Simulation summary

Formula  System  Method  Remark  Transition level below conduction band (+1/-1) [eV]
single F-for-O substitution in amorphous-phase InGaZnO$_{4}$  O site, original bond lengths Ga–O 1.85 Å, Zn–O 2.05 Å, In–O 2.16 and 2.55 Å  HSE06  a learned potential made the glass; not checked against measurements; one site in one model  -0.69